Relaxed structures from a DFT study of one B atom on free-standing monolayer 1H-WS2 with one S vacancy in the upper face

They can include metastable forms, forms that only their symmetry keeps from distorting, and reference structures, such as a clean host or a free molecule. Many lattices were held, and may come from another functional. Learned potentials proposed many of the starting structures, and made any amorphous part.

A sheet (1 B, 53 S and 27 W atoms, net moment 1 μB), relaxed in r2SCAN+rVV10:
81
Lattice="14.2861 8.2481 0 -14.2861 8.2481 0 0 0 17" pbc="T T F"
S -0.002 0 6.94
S -1.6 2.777 6.93
S 1.594 2.811 6.905
S -11.079 8.235 6.932
S 11.073 8.242 6.921
S -1.637 13.706 6.902
S 1.607 13.728 6.938
S -4.767 2.751 6.973
S 4.767 2.753 6.959
S -9.511 5.489 6.966
S -6.349 5.496 6.977
S -3.182 5.506 6.97
S -0.005 5.519 6.959
S 3.18 5.518 6.96
S 6.343 5.501 6.965
S 9.502 5.489 6.957
S -7.928 8.244 6.968
S -4.767 8.241 6.975
S -1.594 8.248 6.968
S 7.922 8.249 6.968
S 1.588 8.255 6.967
S 4.762 8.253 6.973
S -6.356 10.989 6.966
S -3.189 10.979 6.961
S -0.002 10.989 6.961
S 3.18 10.991 6.968
S 6.349 10.997 6.976
W 1.628 0.981 8.46
W -3.168 3.67 8.522
W 0.011 3.672 8.498
W 3.175 3.678 8.508
W 6.347 3.667 8.525
W -11.1 6.41 8.512
W -7.937 6.415 8.534
W -4.764 6.413 8.538
W -1.593 6.418 8.528
W 1.587 6.422 8.523
W 4.761 6.42 8.53
W 7.928 6.415 8.525
W -9.521 9.163 8.516
W -6.351 9.161 8.534
W -3.18 9.16 8.532
W -0.004 9.163 8.526
W 3.174 9.166 8.533
W 6.346 9.165 8.536
W 9.521 9.154 8.52
W 12.652 9.177 8.463
W -4.771 11.907 8.522
W -1.6 11.906 8.509
W 1.589 11.912 8.518
W 4.759 11.912 8.534
W 7.935 11.912 8.536
W -0.048 14.6 8.461
W -3.174 14.653 8.493
B -14.209 8.219 9.417
S -1.562 2.719 10.053
S 1.578 2.748 10.067
S 4.755 2.751 10.077
S -9.531 5.501 10.089
S -6.352 5.496 10.098
S -3.171 5.494 10.093
S 0.001 5.491 10.076
S 3.171 5.499 10.084
S 6.347 5.497 10.089
S 9.53 5.5 10.071
S -4.765 8.247 10.097
S -1.588 8.248 10.091
S 1.582 8.249 10.089
S 4.759 8.248 10.096
S 7.939 8.243 10.09
S 11.143 8.235 10.056
S -11.143 8.256 10.058
S -7.946 8.251 10.092
S -6.354 10.999 10.089
S -3.18 10.999 10.083
S -0.007 11.002 10.078
S 3.166 11.002 10.093
S 6.347 10.997 10.097
S 9.533 10.989 10.084
S -1.596 13.756 10.067
S 1.56 13.775 10.054

A sheet (1 B, 53 S and 27 W atoms, net moment 1 μB), relaxed in r2SCAN+rVV10:
81
Lattice="14.2861 8.2481 0 -14.2861 8.2481 0 0 0 17" pbc="T T F"
S -0.017 0.009 6.831
S -1.606 2.834 6.838
S 11.115 8.238 6.849
S 1.595 13.709 6.836
S 4.738 2.747 6.927
S -4.759 2.767 6.886
S -6.346 5.51 6.904
S -3.189 5.523 6.907
S -0.001 5.537 6.892
S 3.166 5.49 6.915
S 6.346 5.488 6.929
S -11.102 8.24 6.855
S 1.589 8.248 6.922
S 4.765 8.232 6.919
S 7.942 8.239 6.902
S -7.948 8.261 6.92
S -4.771 8.268 6.924
S -1.594 8.264 6.919
S -6.361 11.005 6.93
S -3.177 11.007 6.918
S -0.005 10.994 6.909
S 3.178 10.979 6.899
S 6.359 10.984 6.899
S -4.75 13.748 6.914
S -1.572 13.743 6.871
S 4.785 13.727 6.879
S 1.539 2.705 6.961
W -1.57 1.04 8.362
W -3.169 3.682 8.443
W -12.71 8.98 8.44
W 9.551 9.173 8.434
W 3.174 14.644 8.416
W -3.129 14.679 8.442
W 0.083 14.682 8.366
W -6.346 3.669 8.457
W -0.082 3.711 8.46
W 3.15 3.662 8.458
W 6.333 3.658 8.49
W -7.941 6.413 8.46
W -4.77 6.429 8.476
W -1.589 6.427 8.472
W 1.587 6.409 8.479
W 4.755 6.404 8.485
W 7.949 6.418 8.473
W -9.566 9.149 8.474
W -6.362 9.173 8.486
W -3.179 9.181 8.484
W 0 9.172 8.477
W 3.181 9.163 8.474
W 6.362 9.157 8.467
W -4.76 11.924 8.482
W -1.577 11.93 8.462
W 1.593 11.917 8.453
W 4.768 11.902 8.452
B -0.072 1.694 9.796
S -4.752 2.745 10.004
S 4.714 2.733 10.038
S -6.358 5.498 10.025
S -3.179 5.504 10.025
S -0.01 5.514 10.038
S 3.158 5.474 10.043
S 6.356 5.5 10.039
S 9.563 5.526 10.02
S -11.165 8.162 10.036
S -7.964 8.242 10.03
S 4.772 8.246 10.035
S -4.77 8.259 10.042
S -1.589 8.259 10.038
S 1.591 8.252 10.033
S 7.974 8.257 10.017
S 11.204 8.29 9.957
S -6.355 11.006 10.046
S -3.163 11.026 10.039
S 0.006 11.016 10.026
S 3.178 11.007 10.022
S 6.356 10.995 10.017
S 4.752 13.736 10
S -1.497 13.828 9.979
S 1.585 13.795 9.996
S 1.508 2.567 10.151
S -1.584 2.754 10.169

A sheet (1 B, 53 S and 27 W atoms, net moment 1 μB), relaxed in r2SCAN+rVV10:
81
Lattice="14.2861 8.2481 0 -14.2861 8.2481 0 0 0 17" pbc="T T F"
S 0.01 0.006 6.753
S 11.104 8.245 6.829
S -1.595 13.742 6.829
B 12.708 7.337 6.907
S -1.606 2.812 7.006
S 1.632 13.7 7.006
S 1.593 2.708 7.079
S 4.756 2.746 7.126
S -9.505 5.493 7.094
S -6.346 5.505 7.121
S -3.185 5.517 7.108
S 0.005 5.519 7.095
S 3.174 5.485 7.125
S 6.343 5.494 7.133
S 9.497 5.483 7.091
S 1.594 8.248 7.121
S 4.767 8.236 7.132
S -11.145 8.274 7.079
S -7.949 8.255 7.124
S -4.77 8.259 7.132
S -1.591 8.257 7.119
S 7.943 8.251 7.114
S -6.357 10.995 7.133
S -3.169 11.002 7.114
S -0.01 10.995 7.105
S 3.185 10.979 7.109
S 6.355 10.99 7.119
S 9.517 10.99 7.104
W -1.519 0.968 8.482
W 0.08 14.698 8.482
W 1.449 0.836 8.603
W -0.011 3.643 8.61
W -3.165 3.659 8.639
W 11.133 6.429 8.581
W 1.586 11.927 8.639
W 3.15 14.665 8.609
W 3.154 3.637 8.673
W -6.344 3.665 8.674
W 6.34 3.66 8.691
W -7.944 6.417 8.675
W -4.762 6.419 8.684
W -1.588 6.417 8.667
W 1.585 6.408 8.675
W 4.757 6.404 8.693
W 7.95 6.422 8.671
W -9.559 9.161 8.673
W -6.362 9.166 8.692
W -3.172 9.177 8.685
W 0.002 9.17 8.675
W 3.178 9.163 8.684
W 6.361 9.161 8.685
W 9.553 9.16 8.669
W -4.749 11.922 8.671
W -1.577 11.942 8.67
W 4.763 11.913 8.666
S 11.259 8.262 10.115
S -1.502 13.869 10.115
S 1.509 2.644 10.182
S -4.738 2.737 10.219
S -1.548 2.683 10.159
S 4.735 2.734 10.243
S -6.354 5.497 10.238
S -3.163 5.478 10.224
S -0.006 5.46 10.207
S 3.155 5.471 10.241
S 6.362 5.5 10.243
S 9.57 5.525 10.206
S -11.241 8.233 10.182
S -7.971 8.245 10.241
S -1.583 8.247 10.236
S 1.584 8.245 10.238
S 4.767 8.246 10.247
S -4.762 8.254 10.247
S 7.976 8.253 10.235
S -6.342 11.008 10.242
S -3.151 11.03 10.236
S 0.001 11.025 10.219
S 3.163 11.018 10.224
S 6.351 11.002 10.236
S 1.55 13.815 10.16
S 4.726 13.761 10.206

A sheet (1 B, 53 S and 27 W atoms, net moment 1 μB), relaxed in r2SCAN+rVV10:
81
Lattice="14.2861 8.2481 0 -14.2861 8.2481 0 0 0 17" pbc="T T F"
S -1.871 13.604 6.647
S 14.238 8.257 6.798
S 10.988 8.29 6.933
S 1.611 2.716 7.039
S -1.614 2.777 6.985
S 9.414 5.484 7.031
S -4.796 2.78 7.07
S -9.503 5.499 7.146
S -6.352 5.509 7.126
S -3.183 5.511 7.085
S 0.004 5.493 7.073
S 3.169 5.494 7.099
S 6.311 5.494 7.102
S -11.058 8.234 7.102
S -7.929 8.246 7.136
S -4.769 8.246 7.115
S -1.583 8.249 7.091
S 1.593 8.251 7.107
S 4.743 8.253 7.119
S 7.879 8.258 7.078
S -9.521 10.99 7.113
S -6.373 10.982 7.102
S -3.199 10.971 7.06
S 0.032 11.01 7.091
S 3.174 11.021 7.143
S 6.331 11.009 7.13
S 1.568 13.818 7.253
B -0.95 14.958 7.303
W 12.68 9.122 8.435
W 11.072 6.43 8.479
W -3.17 3.649 8.61
W -0.002 3.608 8.583
W 3.163 3.65 8.646
W -1.585 6.403 8.641
W 7.912 6.421 8.637
W -12.71 9.08 8.582
W 9.506 9.173 8.596
W -4.768 11.925 8.622
W -1.588 11.937 8.572
W -6.347 3.668 8.674
W 6.342 3.668 8.669
W -11.05 6.428 8.728
W -7.918 6.419 8.705
W -4.749 6.413 8.674
W 1.579 6.401 8.653
W 4.743 6.411 8.673
W -9.517 9.174 8.688
W -6.344 9.169 8.683
W -3.171 9.174 8.651
W -0.003 9.173 8.652
W 3.168 9.167 8.684
W 6.337 9.164 8.675
W 1.582 11.917 8.702
W 4.767 11.922 8.71
W 0.305 15.024 8.892
S -1.555 2.608 10.096
S 9.569 5.536 10.141
S 11.182 8.221 10.062
S -1.535 13.866 10.059
S 1.535 2.647 10.157
S 4.747 2.768 10.233
S -0.009 5.432 10.178
S -6.319 5.494 10.248
S -3.147 5.461 10.204
S 3.147 5.474 10.222
S 6.349 5.506 10.223
S -1.584 8.242 10.205
S 1.565 8.237 10.221
S 4.753 8.24 10.239
S 7.96 8.249 10.202
S -11.167 8.279 10.24
S -4.738 8.258 10.232
S -6.331 11.022 10.219
S -3.147 11.049 10.172
S -0.056 11.023 10.197
S 6.364 10.988 10.248
S 9.555 10.975 10.192
S -9.478 5.499 10.286
S -7.928 8.265 10.258
S 3.166 10.99 10.258
S 1.66 13.737 10.353

A sheet (1 B, 53 S and 27 W atoms, net moment 1 μB), relaxed in r2SCAN+rVV10:
81
Lattice="14.2861 8.2481 0 -14.2861 8.2481 0 0 0 17" pbc="T T F"
S 0.038 0.024 6.829
S 4.76 2.749 6.94
S -1.584 2.784 6.854
S 1.614 2.756 6.889
S 9.432 5.447 6.888
S -9.497 5.49 6.924
S 0.005 5.528 6.926
S 3.167 5.509 6.941
S -7.932 8.238 6.941
S -11.092 8.269 6.889
S 1.617 13.734 6.855
S -6.329 5.483 6.951
S -3.17 5.496 6.951
S 6.316 5.494 6.96
S -4.756 8.246 6.961
S 7.948 8.244 6.975
S 11.141 8.2 7.015
S -1.591 8.269 6.961
S 1.583 8.274 6.952
S 4.762 8.256 6.961
S -6.371 10.973 6.961
S -3.173 11.011 6.976
S -0.023 11.028 6.959
S 3.173 11.005 6.951
S 6.364 10.985 6.96
S 9.538 10.964 6.958
S -1.613 13.798 7.017
W 1.57 0.906 8.414
W -1.436 1.022 8.44
W 0.168 14.746 8.443
W -3.143 3.644 8.496
W -6.33 3.654 8.516
W 0.012 3.665 8.455
W 3.167 3.663 8.491
W 6.325 3.653 8.516
W -11.107 6.427 8.454
W -7.928 6.407 8.499
W -4.752 6.407 8.516
W -1.581 6.42 8.504
W 1.584 6.428 8.5
W 4.735 6.417 8.516
W 7.906 6.387 8.528
W -6.361 9.142 8.517
W 9.545 9.146 8.516
W -9.531 9.161 8.491
W -3.18 9.172 8.528
W -0.001 9.189 8.517
W 3.172 9.178 8.516
W 6.352 9.158 8.527
W -4.803 11.903 8.529
W -1.593 11.943 8.517
W 4.768 11.919 8.503
W 1.583 11.954 8.497
W 10.869 6.276 8.57
B 12.57 7.258 9.304
S 1.552 2.69 10.019
S -9.531 5.514 10.043
S 0.009 5.486 10.044
S -11.18 8.248 10.019
S -4.727 2.735 10.069
S -1.506 2.744 10.06
S 4.735 2.735 10.064
S -6.342 5.49 10.07
S -3.155 5.479 10.063
S 3.147 5.489 10.067
S 6.3 5.487 10.079
S -7.96 8.23 10.067
S -4.765 8.238 10.08
S 7.946 8.238 10.081
S -1.583 8.25 10.074
S 1.583 8.26 10.071
S 4.751 8.252 10.08
S 11.217 8.263 10.137
S -6.386 10.962 10.079
S -3.18 11.013 10.082
S 0.004 11.037 10.07
S 3.168 11.026 10.062
S 6.353 11.002 10.073
S -1.522 13.834 10.138
S 1.624 13.822 10.062
S 9.384 5.419 10.171

A sheet (1 B, 53 S and 27 W atoms, net moment 1 μB), relaxed in r2SCAN+rVV10:
81
Lattice="14.2861 8.2481 0 -14.2861 8.2481 0 0 0 17" pbc="T T F"
S -1.666 13.665 6.791
S 1.654 13.665 6.791
S -1.603 2.734 7.023
S 1.593 2.734 7.022
S -9.537 5.51 7.04
S 9.527 5.509 7.041
S -11.105 8.274 7.019
S 11.095 8.274 7.02
S -3.175 10.987 7.05
S -0.005 10.964 7.043
S 3.166 10.988 7.05
S -0.006 16.417 6.999
S -4.773 2.762 7.057
S 4.764 2.762 7.056
S -6.355 5.505 7.061
S -3.181 5.494 7.064
S -0.004 5.484 7.061
S 3.172 5.494 7.064
S 6.345 5.506 7.061
S -4.762 8.247 7.066
S -1.592 8.235 7.065
S 1.584 8.235 7.065
S 4.753 8.248 7.066
S -7.934 8.26 7.052
S 7.925 8.261 7.053
S -6.345 11.003 7.059
S 6.336 11.004 7.059
B -0.007 14.405 7.12
W -0.005 3.618 8.592
W -6.361 3.672 8.618
W -3.175 3.653 8.614
W 3.165 3.653 8.614
W 6.352 3.672 8.618
W -11.152 6.438 8.573
W -7.953 6.426 8.608
W -4.765 6.414 8.625
W -1.592 6.4 8.624
W 1.583 6.401 8.623
W 4.756 6.414 8.626
W 7.943 6.426 8.609
W 11.142 6.437 8.574
W -12.715 9.128 8.555
W 12.705 9.128 8.556
W -9.528 9.175 8.606
W -6.349 9.17 8.62
W -3.174 9.168 8.622
W -0.004 9.155 8.619
W 3.165 9.169 8.622
W 6.34 9.17 8.62
W 9.518 9.175 8.607
W -4.748 11.929 8.607
W -1.563 11.914 8.582
W 1.554 11.914 8.582
W 4.738 11.929 8.607
W -0.005 15.079 9.065
S -11.161 8.251 10.14
S 11.152 8.25 10.142
S -1.56 2.671 10.152
S 1.551 2.67 10.152
S -4.767 2.751 10.175
S 4.758 2.751 10.174
S -9.564 5.526 10.15
S -6.369 5.506 10.176
S -3.175 5.481 10.183
S -0.004 5.454 10.166
S 3.166 5.481 10.183
S 6.359 5.505 10.176
S 9.555 5.526 10.151
S -1.59 8.241 10.182
S 1.581 8.241 10.182
S -7.95 8.254 10.173
S -4.763 8.253 10.182
S 4.754 8.253 10.183
S 7.94 8.254 10.174
S -6.337 11.011 10.172
S -3.152 11.022 10.163
S -0.005 11.012 10.16
S 3.143 11.023 10.163
S 6.328 11.011 10.172
S -1.611 13.789 10.209
S 1.602 13.79 10.209

A sheet (1 B, 53 S and 27 W atoms, net moment 1 μB), relaxed in r2SCAN+rVV10:
81
Lattice="14.2861 8.2481 0 -14.2861 8.2481 0 0 0 17" pbc="T T F"
S -0.003 0.599 6.506
S -1.676 2.931 7.127
S 1.672 2.929 7.128
S -0.002 5.606 7.234
S -11.126 8.216 7.189
S 11.122 8.216 7.189
S -6.363 5.493 7.3
S 6.361 5.493 7.3
S -3.21 5.554 7.282
S 3.207 5.553 7.282
S -7.951 8.238 7.286
S -4.787 8.248 7.321
S 4.784 8.248 7.321
S 7.949 8.238 7.285
S -1.601 8.271 7.324
S 1.598 8.27 7.324
S -9.507 11.002 7.267
S -6.351 10.985 7.31
S -3.188 10.959 7.332
S 3.185 10.958 7.331
S 6.349 10.984 7.309
S 9.505 11.002 7.266
S -1.586 13.626 7.305
S 1.583 13.625 7.305
S -4.753 13.715 7.296
S 4.752 13.714 7.296
S -0.001 10.956 7.36
B -0.003 15.972 7.784
W -1.473 1.056 8.537
W 1.468 1.053 8.538
W -0.002 3.721 8.706
W -3.185 3.696 8.804
W 3.181 3.696 8.804
W -1.6 6.426 8.847
W 1.597 6.426 8.847
W -9.58 9.154 8.798
W 9.577 9.155 8.798
W -3.132 14.636 8.818
W 3.13 14.635 8.818
W -7.958 6.408 8.85
W -4.787 6.414 8.869
W 4.784 6.413 8.869
W 7.956 6.409 8.85
W -3.202 9.143 8.897
W -0.001 9.138 8.904
W 3.199 9.142 8.896
W -6.384 9.156 8.872
W 6.381 9.155 8.871
W -1.619 11.849 8.917
W 1.616 11.848 8.917
W -7.943 11.905 8.855
W -4.768 11.894 8.878
W 4.766 11.892 8.877
W 7.941 11.904 8.855
W 0 14.371 8.932
S -11.339 8.299 10.239
S 11.336 8.301 10.239
S -1.507 2.704 10.261
S 1.503 2.704 10.26
S -9.554 5.516 10.398
S -6.372 5.486 10.42
S -3.177 5.482 10.407
S -0.002 5.464 10.364
S 3.174 5.482 10.407
S 6.37 5.487 10.421
S 9.552 5.517 10.398
S -8.018 8.246 10.4
S -4.808 8.23 10.444
S -1.604 8.214 10.448
S 1.601 8.214 10.448
S 4.806 8.229 10.443
S 8.015 8.247 10.4
S -9.568 10.97 10.381
S -6.376 10.989 10.432
S 6.373 10.988 10.431
S 9.565 10.97 10.38
S -3.218 10.958 10.47
S -0.001 10.952 10.476
S 3.216 10.958 10.469
S -1.656 13.706 10.494
S 1.655 13.706 10.494
